When a t-HfO$_2$ (101) slab in vacuum (P42/nmc, 3 cation layers) (indexed on a 3.6 × 3.6 × 5.2 Å cell, bare) is calculated with r2SCAN on r2SCAN+rVV10 geometries (remark: not checked against measurements; it may have no barrier to the lower form; only metastable), the surface energy σ (mean of both faces) is 1.30 J/m², the relative energy ΔE referenced to monoclinic P21/c bulk is 754.5 meV per cation and the abs. face-to-face vacuum-level offset is 0.00 eV.